| crystal | symmetry | case | theory | remark | result |
|---|---|---|---|---|---|
| Ge3Si5(0 0 1) | Pmma | - | r2SCAN+rVV10 | - | ionization energy 4.82 eV |
| Ba4La8Zn3SnO20 | P2 | - | r2SCAN+U | - | shear modulus of elasticity 47 GPa; tensile modulus 123 GPa |
| CsGaSe2-mC64 | - | - | an optimally tuned hybrid (PBE-based, with a spin-orbit correction) | - | computed direct–fundamental bandgap difference (optimally tuned hybrid functional) 0.00 eV |
| rhodium tin sulfide (Rh2Sn3S3) | R-3 | (10-11) slab | r2SCAN+rVV10 | - | surface energy 1.13 J/m^2 |
| Zr5Cd2PbB8 | P3m1 | - | DFT-r2SCAN | - | atomic volume 13.7 Å³ per atom |
| Hf2ZrCN2 | P4/nmm | - | DFT-r2SCAN | - | magnetic moment 0.00 μB per atom |
| magnesium zirconium nitride (MgZr3N4) | Pm-3m | - | DFT-r2SCAN | - | Wulff-shape surface energy Σγ_hkl A_hkl/ΣA_hkl 1.51 J/m^2; area fraction of the dominant facet family in the Wulff shape 100 %; flatness of the equilibrium crystal habit 1; elongation of the equilibrium morphology 1; equilibrium morphology sphericity 0.81; energy of formation of a 5 nm nanocrystal -1.649 eV per atom |
| BeGeO3 | R-3c | - | DFT-HSE06 | - | magnetic moment 0.00 μB per atom |
| hafnium niobium tin carbide (Hf2Nb3Sn2C4) | P-3m1 | - | DFT-r2SCAN | - | magnetic moment 0.00 μB per atom |
| zinc telluride (ZnTe2) | P-421m | - | r2SCAN+rVV10 | - | atomic volume 31.4 Å³ per atom |
| LaNb3O9 | Pna21 | - | DFT-r2SCAN | - | E_form -3.14 eV per atom |
| GeSi4H2 | P3m1 | - | r2SCAN+D4 | - | shear modulus of elasticity 28 GPa; tensile modulus 65 GPa |
| lithium gallium telluride(1 1 2) | P-4m2 | - | band alignment (HSE06, as a correction to r2SCAN+rVV10) | about 1.6 eV less on a face of like energy | OER driving force of photogenerated holes at pH 7 from HSE06 0.52 eV |
| Cd9In14GeS32 | C2/m | - | DFT-r2SCAN | - | shear modulus of elasticity 24 GPa; tensile modulus 65 GPa |
| BiZn2O2(PO4) | Pnma | (1 1 1) slab | DFT-r2SCAN | - | surface energy 0.81 J/m^2 |
| Hf15OsO32 | P1 | - | DFT-r2SCAN | - | theoretical density 10.20 g/cm3; energy above the lowest-energy combination of other phases 38 meV/atom; energy of cohesion 7.64 eV per atom |
| Ca2CdIn(OH)S4 | P-3m1 | - | HSEsol | - | atomic volume 19.1 Å³ per atom |
| Mn-Ni-Sn compound Mn4Ni7Sn6 | Im-3m | - | DFT-r2SCAN | - | atomic volume 15.9 Å³ per atom |
| BaTbCuSeS2(0 1 1) | Cmcm | - | DFT-r2SCAN | - | surface energy 0.56 J/m^2 |
| lithium mercury tin fluoride (Li2HgSn2F12) | P312 | (20-21) slab | r2SCAN+rVV10 | - | surface energy 0.62 J/m^2 |
| Ca9Mg4Sb9 | Pbam | - | DFT-r2SCAN | - | theoretical density 3.94 g/cm3; energy above the lowest-energy combination of other phases 21 meV/atom; energy of cohesion 3.26 eV per atom; D(EF) 0.25 per eV per atom |
| HgZn2BeTe4 | P-42m | - | r2SCAN+rVV10 | - | atomic volume 28.1 Å³ per atom |
| platinum molybdenum nitride (PtMo2N3) | P-6m2 | - | DFT-r2SCAN | - | theoretical density 10.89 g/cm3; energy of cohesion 5.68 eV per atom; D(EF) 0.314 per eV per atom |
| hafnium cobalt arsenide (HfCoAs) | Pnma | - | DFT-r2SCAN | - | shear modulus of elasticity 101 GPa; tensile modulus 258 GPa |